Simulation summary

compound	symmetry	system	functional	result
ZnPtO3	R3c	-	DFT-r2SCAN	bulk modulus 219 GPa
orthorhombic Y2TiO5	-	(210) surface	DFT-r2SCAN	surface energy 0.91 J/m²